Simulation summary

TiMoCo6 (P-6m2) / MACE-MPA-0 (machine-learned potential) (remark: without LO-TO splitting) / top optical phonon: 248 cm-1
ordered SnTe0.25S1.75 (P3m1), (0001) biaxial strain, ε = +3% / r²SCAN-L (remark: doubtful) / hole mass (harmonic mean over directions): 4.319 m_e